PBEsol run on TiN, (001) slab, 8.5 Å film (remark: doubtful: it includes the strain energy of another functional's geometry) finished: surface energy per unit area = 1.6 J m-2